Computed values

* TeCl (C2/m): r2SCAN+rVV10 enthalpy of formation -0.5 eV/atom
* Hf3Pb4TeO13 (R3m): r2SCAN enthalpy of formation -2.4 eV/atom
* Al3Ti (I4/mmm): r2SCAN enthalpy of formation -0.4 eV/atom; vs experimental value: Al3Ti (DO22, I4/mmm): formation enthalpy -146.4 kJ/mol (298 K)
* AuAsS (Pca2_1): vdW-DF3-opt2 enthalpy of formation -0.1 eV/atom
* RuLaSi2 (P2_1/m): r2SCAN enthalpy of formation -0.9 eV/atom
* La2Ge2Si (Cmcm): r2SCAN enthalpy of formation -0.8 eV/atom
* Rh3Co2Ca2B4 (Fmmm): r2SCAN enthalpy of formation -0.5 eV/atom
* MnGe2Se4 (Pnma): r2SCANh enthalpy of formation -0.5 eV/atom
* Ca3SiBr2 (Immm): r2SCAN+rVV10 enthalpy of formation -1.4 eV/atom
* AgHf (P4/nmm): optB86b-vdW enthalpy of formation -0.1 eV/atom
* U3O10H2 (P-1): r2SCAN enthalpy of formation -2.8 eV/atom
* monoclinic ZnAs2: r2SCAN+rVV10 enthalpy of formation -0.2 eV/atom; vs experimental value: formation enthalpy -10 kcal/mol (298 K)